According to DFT-r2SCAN, the O vacancy paired with a substitutional C impurity at the O site (VO–CO) in m-hafnium(IV) oxide (on O bonded to 4 Hf at 2.20 Å on average and O bonded to 3 Hf at 2.08 Å on average, magnetization 0 μB per cell at charge 0 and 1 μB per cell at charge -1) (remark: the host also self-traps holes; such barriers missed their lab check, and real ones can be far lower) has a classical thermal barrier for hole capture from the 1D configuration-coordinate model, starting charge state -1 of 2.03 eV and a Marcus barrier for valence-band hole capture by the -1 charge state of 1.90 eV.

At the DFT-HSE06 level, a substitutional C impurity at the O site (CO) in baddeleyite (zirconium(IV) oxide) (O site surrounded by 4 Zr atoms averaging 2.21 Å away, m$_{tot}$(q = 0) = 0 μB, m$_{tot}$(q = -1) = 1 μB, q = 0 not in its ground-state configuration) (remark: one charge is never the lowest (negative U); a lower electronic state was found; the carrier changes its orbital on the way; one vibration describes it poorly; from an extrapolated curve; such barriers missed their lab check, and real ones can be far lower) shows a classical electron capture barrier at charge 0 from the configuration coordinate diagram of 0.16 eV.